Relaxed structures from a DFT study of interstitial H near the interface of SiO2 on Si0.5Ge0.5(001) strained to Si

They can include metastable forms and reference structures, such as a clean host or a free molecule. Learned potentials proposed many of the starting structures, and made any amorphous part.

A periodic cell (Ge88H13O138Si178, charge -1), relaxed in HSE06:
417
Lattice="10.8886 10.8886 0 -10.8886 10.8886 0 0.5626 0.159 30.5215" pbc="T T T"
O -8.023 8.152 0.134
O 2.864 8.152 0.15
O -2.517 2.663 0.269
O -2.514 13.551 0.266
Si 1.7 7.072 0.603
Si -6.952 9.307 0.631
Si 3.939 9.307 0.643
Si -6.484 15.038 0.636
Si 4.406 15.039 0.636
Si 1.701 17.964 0.592
Si -9.565 12.099 0.713
Si 1.328 12.096 0.714
Si -3.378 7.331 0.783
Si -1.742 9.097 0.756
Si -3.6 12.417 0.771
Si 7.285 12.419 0.775
Si -3.379 18.222 0.784
Si -1.744 19.989 0.756
Si -1.445 3.771 0.856
Si -1.441 14.66 0.851
Si 2.817 5.396 1.885
Ge -5.268 8.215 1.944
Si 2.817 16.291 1.878
Si -2.575 5.481 2.022
Ge 0.136 8.216 1.975
Ge 5.624 8.212 1.955
Si -8.079 10.852 2.014
Si 2.811 10.855 2.025
Ge -5.175 13.664 2.046
Si -2.57 16.37 2.018
Ge 0.14 19.106 1.965
Si -2.597 10.814 2.126
Si 8.286 10.813 2.13
Ge 5.709 13.665 2.051
Ge 0.115 2.617 2.174
Ge 0.12 13.508 2.17
Ge -6.677 6.765 3.323
Ge 4.21 6.76 3.328
Si 1.541 4.069 3.39
Ge -1.173 6.78 3.444
Si -9.399 9.533 3.437
Si 1.49 9.532 3.442
Ge -6.675 12.259 3.36
Ge 4.214 12.265 3.375
Si 1.546 14.965 3.384
Ge -1.164 17.671 3.435
Si -3.878 4.14 3.477
Si -4.01 9.544 3.475
Si 6.883 9.543 3.488
Si -3.874 15.027 3.471
Ge -1.254 12.15 3.566
Ge 9.626 12.151 3.57
Si -8.014 8.167 4.76
Si -2.591 8.188 4.793
Si 2.875 8.165 4.765
Si -8.003 13.634 4.787
Si 2.884 13.655 4.793
Ge -5.32 16.312 4.836
Ge 0.184 16.27 4.849
Ge 5.564 16.318 4.839
Si -2.575 19.07 4.793
Si -2.578 2.752 4.867
Ge 0.184 5.381 4.854
Ge 0.159 10.806 4.936
Ge -5.35 10.889 4.868
Ge 5.529 10.878 4.881
Si -2.568 13.644 4.86
Ge 0.15 21.687 4.933
Ge -3.906 6.813 6.232
Ge 1.572 6.796 6.232
Si -6.73 9.509 6.219
Si 4.154 9.495 6.237
Ge -9.339 12.258 6.233
Ge 1.577 12.259 6.231
Si -6.694 14.953 6.217
Si 4.195 14.971 6.237
Ge -3.899 17.704 6.219
Ge 1.572 17.686 6.225
Si -1.226 4.06 6.254
Si -1.285 9.483 6.258
Ge -3.922 12.268 6.253
Ge 6.957 12.263 6.261
Si -1.218 14.947 6.256
Si -1.281 20.371 6.273
Si -2.576 5.398 7.631
Si 2.867 5.368 7.636
Ge 0.11 8.149 7.626
Ge -5.313 8.208 7.634
Ge 5.575 8.178 7.636
Si -8.04 10.846 7.636
Si -2.576 16.287 7.619
Ge 0.142 19.048 7.638
Ge 0.148 2.73 7.668
Si 2.844 10.837 7.653
Si 8.285 10.847 7.662
Si -2.59 10.857 7.652
Ge 0.165 13.616 7.658
Ge -5.306 13.655 7.651
Ge 5.573 13.652 7.662
Si 2.878 16.301 7.657
Ge 4.221 6.725 9.025
Si 1.434 9.545 9
Ge -6.704 12.247 9.021
Ge 4.179 12.243 9.034
Ge -1.245 17.655 9.038
Si 1.51 20.405 9.039
Si 1.532 4.067 9.058
Ge -1.231 6.745 9.052
Si -3.933 9.537 9.052
Si 6.93 9.534 9.058
Ge -1.256 12.243 9.073
Ge 9.624 12.235 9.073
Si -3.897 14.971 9.05
Si 1.546 14.957 9.053
Si 6.989 14.971 9.052
Ge 4.207 17.698 9.069
H 4.043 9.378 9.241
Si 3.101 8.463 10.194
Si -2.583 8.165 10.401
Si 8.29 8.17 10.399
Ge -5.324 10.891 10.446
Si -8.005 13.632 10.449
Ge 0.219 5.435 10.487
Ge 0.116 10.836 10.48
Ge 5.577 10.916 10.472
Si -2.589 13.644 10.474
Si 2.884 13.633 10.456
Si 8.326 13.67 10.485
Ge -5.277 16.275 10.473
Ge 0.151 16.271 10.451
Ge 5.617 16.302 10.469
Si 2.847 19.097 10.459
Ge 0.141 21.727 10.47
Ge 1.701 6.918 11.732
Si -1.285 9.467 11.831
Si 9.595 9.485 11.811
Si -6.723 9.579 11.848
Si -1.192 4.105 11.863
Si 4.212 4.072 11.872
Ge -3.874 6.808 11.871
Si 4.189 9.635 11.905
Ge -9.325 12.238 11.851
Ge 1.564 12.227 11.852
Ge -3.969 12.287 11.886
Ge 6.942 12.318 11.884
Si -1.232 14.962 11.876
Si 4.225 14.963 11.861
Ge -3.896 17.702 11.867
Ge 1.541 17.663 11.856
Ge 0.181 2.736 13.248
Si 2.888 5.437 13.224
Ge 0.12 8.084 13.17
Ge -5.311 8.244 13.188
Ge 5.57 8.248 13.207
Si -2.657 10.795 13.178
Si 8.235 10.812 13.179
Ge 0.176 13.61 13.245
Ge 0.065 19.011 13.21
Si -2.527 5.42 13.286
Si -8.02 10.889 13.323
Si -2.552 16.307 13.283
Si 2.921 16.297 13.26
Si 2.861 10.902 13.361
Ge -5.339 13.68 13.373
Ge 5.562 13.692 13.378
Ge -1.276 12.136 14.502
Ge 9.623 12.145 14.502
Si 1.603 4.076 14.627
Ge 4.252 6.841 14.618
Si 1.45 9.441 14.553
Si 1.592 14.951 14.636
Ge 4.265 17.747 14.626
Si 1.462 20.339 14.552
Ge -1.228 6.798 14.743
Si -3.979 9.536 14.659
Si 6.917 9.539 14.657
Si -3.874 15.035 14.731
Si 7.028 15.044 14.73
Ge -6.723 12.286 14.83
Ge 4.168 12.303 14.841
Ge -1.253 17.672 14.758
Si 0.053 10.722 15.864
Si -2.518 13.547 15.949
Si 0.057 21.617 15.864
Si 2.802 8.173 15.967
Si 8.377 13.551 15.952
Si 2.801 19.065 15.971
Ge 0.252 5.383 16.062
Ge -5.062 5.721 16.113
Ge 5.817 5.718 16.111
Si -2.628 8.237 16.069
Si 8.255 8.242 16.079
Ge 0.249 16.269 16.066
Si 3.007 3.002 16.213
Ge -5.269 10.879 16.172
Ge 5.624 10.883 16.169
Si 3.011 13.896 16.226
O 1.091 0.873 16.6
O 1.083 11.768 16.59
Si -0.804 3.615 17.22
Si -0.812 14.501 17.22
Si 4.231 4.606 17.348
Si 4.233 15.505 17.35
Si 1.831 6.577 17.377
Si -6.904 9.602 17.366
Si 3.986 9.603 17.358
Si -1.459 9.756 17.353
Si 9.434 9.757 17.354
Si -3.573 12.057 17.406
Si 7.32 12.059 17.404
Si 1.829 17.467 17.379
Si 0.804 2.013 17.714
O 2.294 2.665 17.709
Si 0.797 12.899 17.712
O 2.285 13.556 17.713
Ge -3.94 7.187 17.776
Ge 6.941 7.182 17.775
O 3.071 5.639 17.902
O -2.474 10.937 17.901
O 8.422 10.942 17.899
O 3.075 16.54 17.904
H 3.081 10.562 18.047
H -7.811 10.558 18.056
H -1.235 4.016 18.571
O -5.872 14.863 18.627
H -1.242 14.907 18.569
O 5.021 14.87 18.627
O 1.104 7.202 18.694
O -0.899 8.952 18.672
O -4.076 12.908 18.706
O 6.813 12.91 18.703
O 1.101 18.092 18.694
O -0.893 19.847 18.676
Si -5.544 8.554 18.898
Si 5.341 8.556 18.895
O 0.327 1.244 19.056
O 0.321 12.128 19.051
O -3.337 4.479 19.422
Si -0.248 7.671 19.426
Si -4.564 14.296 19.372
Si 6.328 14.298 19.371
O -3.341 15.368 19.422
Si -0.25 18.561 19.428
O -1.287 6.417 19.478
O -1.29 17.309 19.474
Si -2.867 6.029 19.653
O -4.95 9.849 19.739
O 5.94 9.848 19.737
Si -2.87 16.917 19.652
O -6.115 7.534 20.059
O 4.769 7.537 20.056
Si 0.043 1.257 20.637
Si 0.043 12.146 20.634
O 0.173 8.157 20.91
O -5.035 13.995 20.873
O 5.854 13.995 20.871
O 0.172 19.043 20.913
O -1.543 12.088 21.011
O 9.345 12.087 21.01
O 0.678 2.619 21.194
O -3.133 6.322 21.243
Si -5.237 10.414 21.231
Si 5.65 10.414 21.228
O -10.179 10.793 21.245
O 0.711 10.795 21.243
O 0.681 13.51 21.183
O -3.131 17.21 21.244
O -6.231 11.681 21.293
O 4.657 11.681 21.29
O -7.62 13.863 21.523
O 3.269 13.864 21.52
Si -6.301 7.68 21.662
Si 4.586 7.681 21.659
Si -6.162 13.236 21.734
Si 4.727 13.236 21.732
O -3.836 10.901 21.842
O 7.051 10.903 21.841
O 1.609 4.977 21.922
Si 0.056 9.451 21.867
O 1.61 15.866 21.916
Si 0.053 20.338 21.868
O 3.065 7.276 22.017
O 3.066 18.165 22.017
Si 1.797 3.358 22.079
O -5.939 9.21 22.068
O 4.948 9.211 22.066
O -1.523 9.72 22.118
O 9.362 9.718 22.116
Si -2.282 11.147 22.114
Si 8.605 11.146 22.112
Si 1.797 14.247 22.073
O -5.336 6.698 22.496
O 5.552 6.698 22.491
Si -3.845 6.117 22.685
Si -3.846 17.006 22.685
Si 2.347 6.086 22.837
Si 2.346 16.974 22.834
O -3.891 4.56 23.149
O -3.892 15.45 23.151
O 0.79 9.171 23.268
O -5.661 13.42 23.264
O 5.228 13.419 23.261
O 0.783 20.058 23.271
O 1.541 2.835 23.582
O 3.485 5.259 23.634
O -2.139 11.835 23.559
O 8.749 11.833 23.559
O 1.537 13.724 23.574
O 3.483 16.146 23.632
O 1.351 6.71 23.937
O -3.129 6.957 23.871
O 1.348 17.596 23.933
O -3.132 17.849 23.871
Si -4.672 14.389 24.102
Si 6.217 14.388 24.1
H 1.985 3.251 24.325
H 1.982 14.137 24.319
Si 0.685 8.085 24.452
Si 0.682 18.97 24.453
O -0.842 7.774 24.791
O -0.843 18.656 24.795
O -3.667 13.448 24.942
O 7.221 13.448 24.94
Si -2.784 12.095 25.006
Si 8.105 12.096 25.005
Si 3.934 5.116 25.166
Si -2.276 7.227 25.216
O -5.545 15.234 25.171
O 5.344 15.234 25.168
Si 3.932 16.002 25.163
Si -2.28 18.114 25.218
O -3.689 10.808 25.438
O 7.201 10.81 25.443
O 2.754 4.213 25.825
O 4.07 6.566 25.845
O 1.404 8.655 25.761
O 2.754 15.096 25.819
O 4.066 17.451 25.844
O 1.404 19.538 25.76
O -2.125 5.827 26.03
O -1.554 12.335 26.024
O 9.337 12.339 26.02
O -2.135 16.714 26.031
O -2.926 8.369 26.171
O 7.961 8.37 26.172
O -5.439 8.825 26.218
O 5.449 8.83 26.221
Si -3.999 9.556 26.428
Si 6.89 9.559 26.432
H -8.038 10.621 26.399
H 2.854 10.622 26.401
O 0.788 2.67 26.673
O 0.786 13.556 26.672
Si -6.328 7.659 26.926
Si 4.561 7.662 26.928
Si -8.725 9.444 26.941
Si 2.165 9.447 26.943
Si -0.71 2.231 27.147
Si 2.058 3.556 27.126
Si -0.711 13.117 27.148
Si 2.057 14.444 27.122
O -1.494 3.615 27.488
Si -1.882 5.194 27.5
O -1.496 14.502 27.487
Si -1.886 16.081 27.5
O -7.625 8.399 27.553
O 3.263 8.399 27.555
O -7.727 13.511 27.836
O 3.16 13.513 27.837
O -3.971 10.175 27.929
O 6.917 10.175 27.934
O 5.333 15.046 27.928
O -5.559 15.051 27.928
O -5.459 6.838 28.028
O 5.432 6.841 28.03
O 1.642 4.753 28.111
O 1.095 9.941 28.053
O 1.64 15.645 28.101
O 1.091 20.826 28.05
O -0.667 6.032 28.198
O -0.67 16.92 28.194
O -3.253 5.367 28.329
O -5.476 12.356 28.278
O 5.406 12.351 28.284
O -3.255 16.253 28.334
O -0.525 12.06 28.367
O 10.363 12.06 28.364
Si -6.287 13.728 28.531
Si 4.6 13.727 28.532
Si -4.837 16.346 28.606
Si 6.054 16.344 28.604
Si -4.711 11.124 29.012
Si 6.174 11.121 29.017
Si 0.605 5.525 29.074
Si 0.141 10.752 29.076
Si 11.028 10.752 29.073
Si 0.604 16.414 29.067
O -0.965 9.737 29.696
O 9.921 9.741 29.697
O 1.437 6.705 29.795
O -5.777 10.222 29.832
O 5.113 10.216 29.839
O 1.435 17.594 29.788
H -3.103 7.245 29.876
H -3.107 18.138 29.877
O -3.617 11.794 29.982
O 7.267 11.796 29.987
O 0.019 4.477 30.137
O -6.464 14.051 30.105
O 4.422 14.054 30.106
O 0.021 15.363 30.13
H 2.492 2.255 30.245
O 5.783 5.385 30.207
H 2.497 13.132 30.239
O 5.788 16.272 30.205
O -9.92 11.212 30.374
O 0.965 11.21 30.38
